Crystal, Case, Method, Remark, Total ionization cross section at an incident electron energy of 8 eV [Å²], Total ionization cross section at an incident electron energy of 10 eV [Å²], Total ionization cross section at an incident electron energy of 12 eV [Å²], Total ionization cross section at an incident electron energy of 15 eV [Å²], Total ionization cross section at an incident electron energy of 20 eV [Å²], Total ionization cross section at an incident electron energy of 30 eV [Å²]
gaseous Hf(NMe2)(OH)3, name: (dimethylamido)trihydroxohafnium, binary-encounter-Bethe (BEB) theory on Hartree-Fock orbitals with an ωB97M-V threshold, not checked against measurements; Hartree-Fock's electronic state may differ from DFT's, 0.00174, 0.397, 0.771, 2.01, 5.36, 10.7
gaseous Sb(vinyl), name: vinylantimony, binary-encounter-Bethe (BEB) theory on Hartree-Fock orbitals with an ωB97M-V threshold, not checked against measurements, 0.0313, 0.632, 1.60, 3.13, 5.31, 8.05
gaseous MoCp2(OMe), name: bis(cyclopentadienyl)(methoxo)molybdenum, binary-encounter-Bethe (BEB) theory on Hartree-Fock orbitals with an ωB97M-V threshold, not checked against measurements; Hartree-Fock's electronic state may differ from DFT's, 0.320, 1.24, 3.00, 5.86, 12.0, 21.4
gaseous Rh(cod), "name: (1,5-cyclooctadiene)rhodium", binary-encounter-Bethe (BEB) theory on Hartree-Fock orbitals with an ωB97M-V threshold, not checked against measurements; Hartree-Fock's electronic state may differ from DFT's, 0.348, 1.07, 2.47, 5.31, 10.7, 18.5
gaseous Li(dmae), name: (2-dimethylaminoethoxo)lithium, binary-encounter-Bethe (BEB) theory on Hartree-Fock orbitals with an ωB97M-V threshold, not checked against measurements, 0.0601, 0.484, 1.14, 2.43, 5.64, 10.7
gaseous SiH2(NCMe), name: (acetonitrile)dihydridosilicon, binary-encounter-Bethe (BEB) theory on Hartree-Fock orbitals with an ωB97M-V threshold, not checked against measurements, 0.333, 1.27, 2.18, 3.46, 5.65, 8.69
gaseous Mo(C2H4)(CO)4, name: tetracarbonyl(ethylene)molybdenum, binary-encounter-Bethe (BEB) theory on Hartree-Fock orbitals with an ωB97M-V threshold, not checked against measurements; Hartree-Fock's electronic state may differ from DFT's, 0.0441, 0.804, 1.78, 3.27, 6.50, 12.8
gaseous La(SH), name: (sulfanyl)lanthanum, binary-encounter-Bethe (BEB) theory on Hartree-Fock orbitals with an ωB97M-V threshold, not checked against measurements; its ionization threshold is unsure; Hartree-Fock's electronic state may differ from DFT's; spin-contaminated, 2.22, 3.76, 5.52, 7.60, 9.90, 11.8
gaseous BeMe, name: methylberyllium, binary-encounter-Bethe (BEB) theory on Hartree-Fock orbitals with an ωB97M-V threshold, not checked against measurements, 0.0703, 0.466, 0.818, 1.51, 2.87, 4.45
gaseous Hf(OMe)2, name: dimethoxohafnium, binary-encounter-Bethe (BEB) theory on Hartree-Fock orbitals with an ωB97M-V threshold, not checked against measurements; Hartree-Fock's electronic state may differ from DFT's, 0.629, 1.60, 2.37, 3.86, 6.38, 10.1
gaseous SnMe2Br, name: bromodimethyltin, binary-encounter-Bethe (BEB) theory on Hartree-Fock orbitals with an ωB97M-V threshold, not checked against measurements, 0.0253, 0.373, 1.15, 3.06, 6.53, 10.9
gaseous YBr, name: yttrium monobromide, binary-encounter-Bethe (BEB) theory on Hartree-Fock orbitals with an ωB97M-V threshold, not checked against measurements; Hartree-Fock's electronic state may differ from DFT's, 1.00, 2.25, 3.36, 5.37, 7.63, 9.59
gaseous InH2(PH3), name: dihydrido(phosphine)indium, binary-encounter-Bethe (BEB) theory on Hartree-Fock orbitals with an ωB97M-V threshold, not checked against measurements, 0.385, 0.907, 1.68, 2.98, 5.27, 7.99
gaseous InMeI, name: iodo(methyl)indium, binary-encounter-Bethe (BEB) theory on Hartree-Fock orbitals with an ωB97M-V threshold, not checked against measurements, 0.0706, 0.505, 1.91, 3.95, 6.94, 10.3
gaseous SiH2(SiMe3), name: dihydrido(trimethylsilyl)silicon, binary-encounter-Bethe (BEB) theory on Hartree-Fock orbitals with an ωB97M-V threshold, not checked against measurements, 0.0883, 0.511, 1.11, 2.79, 6.73, 12.1
gaseous GaMe(NHtBu), name: (tert-butylamido)(methyl)gallium, binary-encounter-Bethe (BEB) theory on Hartree-Fock orbitals with an ωB97M-V threshold, not checked against measurements, 0.137, 0.520, 1.13, 2.65, 6.79, 12.8
gaseous TiMeCl, name: chloro(methyl)titanium, binary-encounter-Bethe (BEB) theory on Hartree-Fock orbitals with an ωB97M-V threshold, not checked against measurements; Hartree-Fock's electronic state may differ from DFT's, 0.0383, 0.244, 0.631, 2.03, 4.54, 7.58
gaseous HfCl3(NH3), name: amminetrichlorohafnium, binary-encounter-Bethe (BEB) theory on Hartree-Fock orbitals with an ωB97M-V threshold, not checked against measurements; Hartree-Fock's electronic state may differ from DFT's, 0.201, 0.540, 0.823, 2.90, 6.85, 11.9
gaseous Si(NH2)(NMe2)2, name: amidobis(dimethylamido)silicon, binary-encounter-Bethe (BEB) theory on Hartree-Fock orbitals with an ωB97M-V threshold, not checked against measurements, 0.393, 0.870, 1.72, 3.43, 7.71, 14.4
gaseous BMe(NH2), name: amido(methyl)boron, binary-encounter-Bethe (BEB) theory on Hartree-Fock orbitals with an ωB97M-V threshold, not checked against measurements, 0.115, 0.442, 0.731, 1.39, 2.98, 5.35
gaseous Fe(CO)4(PH3), name: tetracarbonyl(phosphine)iron, binary-encounter-Bethe (BEB) theory on Hartree-Fock orbitals with an ωB97M-V threshold, not checked against measurements; its ionization threshold is unsure; Hartree-Fock's electronic state may differ from DFT's, 0.0490, 0.459, 0.848, 1.63, 4.09, 9.50
gaseous ZrCl, name: zirconium monochloride, binary-encounter-Bethe (BEB) theory on Hartree-Fock orbitals with an ωB97M-V threshold, not checked against measurements; Hartree-Fock's electronic state may differ from DFT's; a ground state's spin is unsure, 0.452, 1.38, 2.21, 3.94, 6.10, 8.24
gaseous MoCpBr2, name: dibromo(cyclopentadienyl)molybdenum, binary-encounter-Bethe (BEB) theory on Hartree-Fock orbitals with an ωB97M-V threshold, not checked against measurements; Hartree-Fock's electronic state may differ from DFT's, 0.0459, 0.367, 1.73, 4.97, 9.99, 16.7
gaseous SiEt(OMe)2, name: ethyldimethoxosilicon, binary-encounter-Bethe (BEB) theory on Hartree-Fock orbitals with an ωB97M-V threshold, not checked against measurements, 0.154, 0.482, 0.777, 2.00, 5.29, 10.7
gaseous Ni(C2H4), name: (ethylene)nickel, binary-encounter-Bethe (BEB) theory on Hartree-Fock orbitals with an ωB97M-V threshold, not checked against measurements; its ionization threshold is unsure; Hartree-Fock's electronic state may differ from DFT's, 0.163, 0.446, 0.858, 1.74, 3.31, 5.72
gaseous Ir(acac)(chd), "name: (acetylacetonato)(1,3-cyclohexadiene)iridium", binary-encounter-Bethe (BEB) theory on Hartree-Fock orbitals with an ωB97M-V threshold, not checked against measurements; Hartree-Fock's electronic state may differ from DFT's, 0.232, 1.05, 2.65, 5.71, 12.5, 23.0
gaseous Rh(Me-amd), "name: (N,N'-dimethylacetamidinato)rhodium", binary-encounter-Bethe (BEB) theory on Hartree-Fock orbitals with an ωB97M-V threshold, not checked against measurements; Hartree-Fock's electronic state may differ from DFT's; a ground state's spin is unsure, 0.210, 0.964, 2.11, 4.19, 8.48, 14.7
gaseous WI, name: tungsten monoiodide, binary-encounter-Bethe (BEB) theory on Hartree-Fock orbitals with an ωB97M-V threshold, not checked against measurements; its ionization threshold is unsure; Hartree-Fock's electronic state may differ from DFT's, 0.0811, 0.819, 2.36, 4.84, 7.73, 10.7
gaseous GeEt, name: ethylgermanium, binary-encounter-Bethe (BEB) theory on Hartree-Fock orbitals with an ωB97M-V threshold, not checked against measurements, 0.317, 1.00, 1.83, 2.99, 5.21, 8.04
gaseous BI2, name: boron diiodide, binary-encounter-Bethe (BEB) theory on Hartree-Fock orbitals with an ωB97M-V threshold, not checked against measurements, 0.0330, 0.358, 1.38, 3.70, 6.89, 10.3
gaseous ZnEt2(PMe3), name: diethyl(trimethylphosphine)zinc, binary-encounter-Bethe (BEB) theory on Hartree-Fock orbitals with an ωB97M-V threshold, not checked against measurements, 0.0535, 0.732, 1.57, 3.94, 9.71, 18.2
gaseous MgH(NEtMe), name: (ethylmethylamido)hydridomagnesium, binary-encounter-Bethe (BEB) theory on Hartree-Fock orbitals with an ωB97M-V threshold, not checked against measurements, 0.131, 0.616, 1.32, 2.84, 5.92, 10.2